Compound; Theory; ΔH_mix from the Fm3̄m end members Al and Ti [meV/atom]
L12 trititanium aluminide; EAM (force field); -296.1